formula, symmetry, theory, remark, ΔEf [eV atom⁻¹], observed
MoFePt2, Pmmm, WC, doubtful: it includes the strain energy of another functional's geometry, -0.24, -
orthorhombic TaSiCSn, "Pmm2, orthorhombic", DFT (PBE), -, 0.54, -
hexagonal GaTe, "P63/mmc, hexagonal", MACE-MPA-0 (machine-learned potential), doubtful: it includes the strain energy of another functional's geometry, -0.39, "GaTe (C2/m): formation enthalpy = -78 kJ/mol (298 K, calorimetry)"
trigonal Sc2Ge2S5, "P-3m1, trigonal", PET-MAD-S 1.6 (machine-learned potential), doubtful: it includes the strain energy of another functional's geometry, -1.27, -
orthorhombic BaCd2S3, "Cmmm, orthorhombic", PBE+D3, -, -1.00, -
cubic AuBi3, "Fm-3m, cubic", DFT (PBE), -, 0.21, -
ZrTaN2, P-3m1, r2SCAN meta-GGA, -, -1.26, -
hexagonal Na6GeO, "P-6m2, hexagonal", DFT (PBE), -, -0.26, -
Au4PbSiP2As2, Amm2, DFT-LDA, doubtful: it includes the strain energy of another functional's geometry, 0.12, -
orthorhombic PdPtS2, "Pmm2, orthorhombic", DFT (PBE), -, -0.40, -
Cd3MgS2Se2, Cmm2, r2SCAN meta-GGA, -, -0.98, -
orthorhombic B4N3Sb, "Amm2, orthorhombic", vdW-DF-cx, doubtful: it includes the strain energy of another functional's geometry, -0.07, -
tetragonal Sr2InTaO6, "I4/m, tetragonal", r2SCAN meta-GGA, -, -3.00, -
In4NSb3, P3m1, DFT (PBEsol), -, 0.20, -
SiGe, Pmm2, r²SCAN+rVV10, -, 0.02, -
orthorhombic Ta3Hf4ZrSi8, "Pmm2, orthorhombic", r²SCAN+D3(BJ), -, -0.41, -
orthorhombic V2PbGe, "Pmmm, orthorhombic", WC, doubtful: it includes the strain energy of another functional's geometry, 0.40, -
trigonal Hf3S4Se2, "P-3m1, trigonal", optB88-vdW, doubtful: it includes the strain energy of another functional's geometry, -1.66, -
hexagonal GaBNAs, "P-6m2, hexagonal", PBE+D3(BJ), -, 0.17, -
monoclinic ordered ZnSi0.5Ge0.5Sb2, "Pc, monoclinic", MS2, doubtful: it includes the strain energy of another functional's geometry, 0.07, -
monoclinic BiSe2, "C2/m, monoclinic", DFT (PBE), doubtful: it includes the strain energy of another functional's geometry, -0.31, -
trigonal ordered In0.375Ga0.375Al0.25Sb, "P3m1, trigonal", r2SCAN meta-GGA, doubtful: it includes the strain energy of another functional's geometry, -0.20, -
monoclinic Ta3Ti2C5, "C2/m, monoclinic", PET-OMat-S (machine-learned potential), -, -0.80, -
luzonite-type In3GaAs4, P-43m, PET-MAD-S 1.6 (machine-learned potential), -, -0.38, -
monoclinic TiPt3Si3Ge, "Pm, monoclinic", DFT (PBEsol), -, -0.62, -
tetragonal NbNi12In3, "P4/mmm, tetragonal", DFT (PBE), -, -0.13, -
trigonal ordered Sn0.5Si1.5GeC, "P3m1, trigonal", DFT (PBEsol), -, 0.44, -
hexagonal TaSeS, "P-6m2, hexagonal", rev-vdW-DF2, -, -1.04, -
Heusler MnPd2Sb, -, MACE-MPA-0 (machine-learned potential), -, -0.35, -
tetragonal NiCu2Ru, "P4/mmm, tetragonal", DFT (PBE), -, 0.29, -
LaLuAl2O6, P4/mmm, DFT (PBEsol), doubtful: it includes the strain energy of another functional's geometry, -3.25, -
cubic MoPtSi, "F-43m, cubic", r2SCAN meta-GGA, doubtful: it includes the strain energy of another functional's geometry, 0.06, -